Calculated properties

| Compound | Space group | Functional | Result |
|---|---|---|---|
| Zr2C | P-3m1 | r²SCAN | elastic constant C13 45.32 GPa; elastic constant C33 226.4 GPa; elastic constant C44 19.44 GPa; Poisson's ratio (Hill average) 0.312 |
| Pd6NiBi | P4/mmm, no. 123 | DFT-LDA | elastic constant C13 175.8 GPa; elastic constant C33 203.3 GPa; elastic constant C44 70.87 GPa; largest spin moment on one atom 0.526 μB; magnetocrystalline anisotropy (positive for an easy axis) -0.043 meV/atom; magnetocrystalline anisotropy per volume (positive for an easy axis) -0.471 MJ/m³ |
| copper aluminum diselenide (CuAlSe2) | P42/m, no. 84 | r²SCAN | elastic constant C13 4.51 GPa; elastic constant C33 53.82 GPa; elastic constant C44 3.48 GPa; Poisson's ratio (Hill average) 0.278; longitudinal speed of sound in a polycrystal 2.400 km/s; transverse speed of sound in a polycrystal 1.330 km/s |
| CsPbSb | P63mc, no. 186 | optPBE-vdW | elastic constant C13 11.61 GPa; elastic constant C33 28.23 GPa; elastic constant C44 11.69 GPa; Poisson's ratio (Hill average) 0.276; longitudinal speed of sound in a polycrystal 2.310 km/s; transverse speed of sound in a polycrystal 1.285 km/s |